Computed values

According to TM, PtZrTiSe6 (Cm) has a hole effective mass (harmonic mean over directions) of 0.727 mₑ.

At the GGA-PBEsol level, ZnPb4Te2Se3 (Cm) (remark: doubtful: the gap is so narrow that the bands may be inverted) shows a hole effective mass (harmonic mean over directions) of 0.227 mₑ.

At the rVV10 level, C18H14O2S2 (P-1) (at 1 GPa) (remark: doubtful) shows a hole effective mass (harmonic mean over directions) of 1.359 mₑ.

According to r²SCAN, tetragonal tungsten bronze K3Li2Nb5O15 (P4/mbm) (+1.5% biaxial strain in the (110) plane) has a hole effective mass (harmonic mean over directions) of 1.987 mₑ, an E_strain of 6.724 meV/atom and a mean in-plane stress (negative in compression) of 5.489 GPa.

According to mBJ, LaSc3O6 (Imm2) (+0.5% biaxial strain in the (010) plane) has a hole effective mass (harmonic mean over directions) of 1.394 mₑ.

At the GGA-PBEsol level, BaScAgSe3 (P21/m) (+1.6% biaxial strain in the (001) plane) shows a hole effective mass (harmonic mean over directions) of 0.444 mₑ, an E_strain of 2.964 meV/atom and a mean in-plane stress (negative in compression) of 1.247 GPa.

According to HSE12+SOC, C4H12Br6O4Ta2 (P-1) (at 0.5 GPa) (remark: doubtful) has a hole effective mass (harmonic mean over directions) of 4.871 mₑ.

According to LDA, 2H-MoTe2 (+1.5% biaxial strain in the (11-20) plane) has a hole effective mass (harmonic mean over directions) of 1.555 mₑ, an E_strain of 3.149 meV/atom and a mean in-plane stress (negative in compression) of 1.383 GPa.

At the r²SCAN level, Sr2MgH6 (P-3m1) (remark: doubtful) shows a hole effective mass (harmonic mean over directions) of 0.555 mₑ.

According to r²SCAN, La2ZnPtO6 (C2/m) has a hole effective mass (harmonic mean over directions) of 1.785 mₑ and an E − E(P21/c) of 14.01 meV/atom.

At the GGA-PBEsol level, scheelite SrWO4 (I41/a) (+3% uniaxial strain along [110]) (remark: doubtful) shows a hole effective mass (harmonic mean over directions) of 2.318 mₑ.

At the LDA level, Pb2SnZnS4 (Pm) shows a hole effective mass (harmonic mean over directions) of 0.636 mₑ.

Experiment gives InSe (γ, R3m) a hole mass of 0.73 m_e (in the basal plane, photoluminescence). At the r2SCAN+D3(BJ) level, InSe (C2/m) (remark: doubtful: it relaxed to a cell whose proportions differ from the given one's by over 8%) shows a hole effective mass (harmonic mean over directions) of 0.316 mₑ.

According to GFN1-xTB (tight binding), MoW3S8 (Imm2) (-1.5% uniaxial strain along [100]) has a hole effective mass (harmonic mean over directions) of 1.011 mₑ.

According to GGA-PBEsol, KTlAu2I4 (I222) (remark: doubtful: two programs disagree under PBEsol) has a hole effective mass (harmonic mean over directions) of 2.245 mₑ.

According to GGA-PBEsol, BaAl2ZrO6 (P4/mmm) has a hole effective mass (harmonic mean over directions) of 2.029 mₑ.

At the r2SCAN+D3(BJ) level, In2O2ClBr (Pmm2) (remark: doubtful) shows a hole effective mass (harmonic mean over directions) of 0.913 mₑ.

At the rSCAN level, RbVCl6 (C2/m) (remark: doubtful) shows a hole effective mass (harmonic mean over directions) of 3.200 mₑ.

At the r²SCAN level, SrTa4O11 (P6322) (-1% uniaxial strain along [1-100]) shows a hole effective mass (harmonic mean over directions) of 1.374 mₑ, an E_strain of 0.114 meV/atom and a uniaxial stress (tension positive) of -0.412 GPa.

According to r2SCAN+D3(BJ), C6H6S6 (P21/c) (+2.4% uniaxial strain along [010], other dimensions held) (remark: doubtful) has a hole effective mass (harmonic mean over directions) of 3.661 mₑ.

At the r2SCAN+D3(BJ)-ATM level, 4H-GeC (-3% uniaxial strain along [0001]) shows a hole effective mass (harmonic mean over directions) of 0.377 mₑ, an E_strain of 16.68 meV/atom and a uniaxial stress (tension positive) of -15.14 GPa.

At the r²SCAN level, In3Al3As4P2 (Cm) (at 0.5 GPa) shows a hole effective mass (harmonic mean over directions) of 0.256 mₑ.

According to GGA-PBEsol, KNaSr2Cl6 (R3) (+0.75% uniaxial strain along [11-20]) (remark: doubtful) has a hole effective mass (harmonic mean over directions) of 1.534 mₑ.

According to TASK, Na4Cu2PSb (Amm2) (remark: doubtful) has a hole effective mass (harmonic mean over directions) of 0.745 mₑ.